Simulation summary

At the DFT-r2SCAN level, a dilute Co solute in β-ZrSi (Cmcm) (remark: it replaces Si) shows an enthalpy of dissolution per solute atom at saturation of 0.59 eV, a solute-induced volume change of 0.7 Å³ per solute atom and an impurity moment μ_imp of 1.3 μ_B.
According to DFT-r2SCAN, a dilute Si impurity in G-phase MnAl₁₂ (remark: it replaces Al) has an enthalpy of dissolution per solute atom at saturation of 0.59 eV and a solute-induced volume change of -2.7 Å³ per solute atom.
According to DFT-r2SCAN, a dilute Co impurity in L21 ScPd₂Ga (remark: it replaces Pd) has an enthalpy of dissolution per solute atom at saturation of 0.24 eV, a solute-induced volume change of -3.6 Å³ per solute atom and an impurity moment μ_imp of 1.7 μ_B.
According to DFT-r2SCAN, a dilute Co impurity in Ca₅Ir₃O₁₂ (calcium iridium oxide) (P6̄2m, #189) (remark: it replaces Ir) has an enthalpy of dissolution per solute atom at saturation of 0.44 eV, a solute-induced volume change of -5.1 Å³ per solute atom and an impurity moment μ_imp of 0.7 μ_B.
According to DFT-r2SCAN, a dilute Ga impurity in τ-manganese aluminum (remark: it replaces Al) has an enthalpy of dissolution per solute atom at saturation of 0.01 eV and a solute-induced volume change of 0.3 Å³ per solute atom.
At the DFT-r2SCAN level, a dilute Cu impurity in Y-Mg-Ru compound Y₃Mg₇Ru (P6₃/mmc, #194) (remark: it replaces Ru) shows an enthalpy of dissolution per solute atom at saturation of 0.35 eV and a solute-induced volume change of -1.6 Å³ per solute atom.
According to DFT-r2SCAN, a dilute Sc impurity in hexagonal tantalum disilicide (remark: it replaces Ta) has an enthalpy of dissolution per solute atom at saturation of 0.64 eV, a solute-induced volume change of 4.0 Å³ per solute atom and a vacancy–solute binding energy at the most strongly binding neighbor site of 0.03 eV.
According to DFT-r2SCAN, a dilute Al impurity in anti-ThCr2Si2-type Gd₂BiO₂ (remark: it replaces Gd) has an enthalpy of dissolution per solute atom at saturation of 0.91 eV and a solute-induced volume change of -7.5 Å³ per solute atom.
At the DFT-r2SCAN level, a dilute Ca impurity in B20 cobalt monosilicide (P2₁3, #198) (remark: it replaces Si) shows an enthalpy of dissolution per solute atom at saturation of 3.96 eV and a solute-induced volume change of 13.2 Å³ per solute atom.
At the DFT-r2SCAN level, a dilute P impurity in ThSi2-type yttrium disilicide (remark: it replaces Si) shows an enthalpy of dissolution per solute atom at saturation of 1.57 eV, a solute-induced volume change of 0.5 Å³ per solute atom and a vacancy–solute binding energy at the most strongly binding neighbor site of 0.31 eV.
At the DFT-r2SCAN level, a dilute Rh impurity in V₅Se₄ (vanadium selenide) (C2/m, #12) (remark: it replaces Se) shows an enthalpy of dissolution per solute atom at saturation of 2.74 eV, a solute-induced volume change of -6.1 Å³ per solute atom and an impurity moment μ_imp of 0.4 μ_B.
According to DFT-r2SCAN, a dilute P solute in Mo2C (Pbcn) (remark: it replaces C) has an enthalpy of dissolution per solute atom at saturation of 2.53 eV and a solute-induced volume change of 10.3 Å³ per solute atom.
At the DFT-r2SCAN level, a dilute Zn impurity in Ca₃Rh₈B₆ (calcium rhodium boride) (Fmmm, #69) (remark: it replaces B) shows an enthalpy of dissolution per solute atom at saturation of 0.79 eV and a solute-induced volume change of 9.4 Å³ per solute atom.
At the DFT-r2SCAN level, a dilute Si impurity in Mg₂CoRh₅B₂ (magnesium cobalt rhodium boride) (P4/mbm, #127) (remark: it replaces Co) shows an enthalpy of dissolution per solute atom at saturation of -0.16 eV and a solute-induced volume change of -2.5 Å³ per solute atom.
According to DFT-r2SCAN, a dilute Ta impurity in Zr₄Fe₂N (zirconium iron nitride) (Fd3̄m, #227) (remark: it replaces Zr) has an enthalpy of dissolution per solute atom at saturation of -0.49 eV and a solute-induced volume change of -4.0 Å³ per solute atom.
According to DFT-r2SCAN, a dilute Sc solute in MnP-type NiSi (Pnma) (remark: it replaces Si) has an enthalpy of dissolution per solute atom at saturation of 2.03 eV and a solute-induced volume change of 6.9 Å³ per solute atom.
At the DFT-r2SCAN level, a dilute Ga impurity in orthorhombic tricopper germanide (remark: it replaces Ge) shows an enthalpy of dissolution per solute atom at saturation of -0.05 eV and a solute-induced volume change of -1.0 Å³ per solute atom.
At the DFT-r2SCAN level, a dilute Sr impurity in La-Ir-In compound LaIrIn₂ (Cmcm, #63) (remark: it replaces La) shows an enthalpy of dissolution per solute atom at saturation of 0.14 eV and a solute-induced volume change of 1.3 Å³ per solute atom.
At the DFT-r2SCAN level, a dilute Cu impurity in D023-ZrGa₃ (I4/mmm, #139) (remark: it replaces Ga) shows an enthalpy of dissolution per solute atom at saturation of -0.07 eV and a solute-induced volume change of -3.8 Å³ per solute atom.
At the DFT-r2SCAN level, a dilute Fe impurity in dicobalt boride (Co₂B) (I4/mcm, #140) (remark: it replaces Co) shows an enthalpy of dissolution per solute atom at saturation of 0.31 eV, a solute-induced volume change of 1.1 Å³ per solute atom and an impurity moment μ_imp of 2.7 μ_B.
According to DFT-r2SCAN, a dilute Zn impurity in tantalum monoboride (TaB) (Cmcm, #63) (remark: it replaces B) has an enthalpy of dissolution per solute atom at saturation of 1.58 eV and a solute-induced volume change of 8.8 Å³ per solute atom.
At the DFT-r2SCAN level, a dilute Co impurity in HfMnSb₂ (hafnium manganese antimonide) (P3̄m1, #164) (remark: it replaces Mn) shows an enthalpy of dissolution per solute atom at saturation of 1.30 eV, a solute-induced volume change of -8.2 Å³ per solute atom and an impurity moment μ_imp of 1.7 μ_B.
According to DFT-r2SCAN, a dilute In impurity in orthorhombic platinum monosilicide (remark: it replaces Si) has an enthalpy of dissolution per solute atom at saturation of 0.26 eV and a solute-induced volume change of 6.9 Å³ per solute atom.
At the DFT-r2SCAN level, a dilute Sb solute in Sc3SnC (Pm-3m) (remark: it replaces Sn) shows an enthalpy of dissolution per solute atom at saturation of -0.05 eV, a solute-induced volume change of -0.8 Å³ per solute atom and a vacancy–solute binding energy at the most strongly binding neighbor site of 0.23 eV.
At the DFT-r2SCAN level, a dilute Si impurity in Fe₂AlB₂ MAB phase (remark: it replaces Al) shows an enthalpy of dissolution per solute atom at saturation of 0.51 eV and a solute-induced volume change of -2.2 Å³ per solute atom.
At the DFT-r2SCAN level, a dilute Ti impurity in alpha-moly disilicide (remark: it replaces Mo) shows an enthalpy of dissolution per solute atom at saturation of 0.78 eV and a solute-induced volume change of 1.4 Å³ per solute atom.
According to DFT-r2SCAN, a dilute Rh impurity in Ni-Sn compound Ni₃Sn₄ (C2/m, #12) (remark: it replaces Ni) has an enthalpy of dissolution per solute atom at saturation of 0.23 eV and a solute-induced volume change of 5.2 Å³ per solute atom.
At the DFT-r2SCAN level, a dilute Cu solute in RhTe (P63/mmc) (remark: it replaces Te) shows an enthalpy of dissolution per solute atom at saturation of 0.36 eV and a solute-induced volume change of -12.0 Å³ per solute atom.
At the DFT-r2SCAN level, a dilute Sn impurity in Ni-Pt compound NiPt₃ (P4/mmm, #123) (remark: it replaces Pt) shows an enthalpy of dissolution per solute atom at saturation of 0.48 eV and a solute-induced volume change of 4.1 Å³ per solute atom.
According to DFT-r2SCAN, a dilute P solute in V5Ge3 (I4/mcm) (remark: it replaces Ge) has an enthalpy of dissolution per solute atom at saturation of 0.20 eV and a solute-induced volume change of -4.8 Å³ per solute atom.
According to DFT-r2SCAN, a dilute Te impurity in SrPd₂Sb₂ (strontium palladium antimonide) (P4/nmm, #129) (remark: it replaces Sb) has an enthalpy of dissolution per solute atom at saturation of 0.99 eV and a solute-induced volume change of 4.9 Å³ per solute atom.
According to DFT-r2SCAN, a dilute Y impurity in Ti₇SiN₈ (Fm3̄m, #225) (remark: it replaces Si) has an enthalpy of dissolution per solute atom at saturation of -1.20 eV and a solute-induced volume change of 12.3 Å³ per solute atom.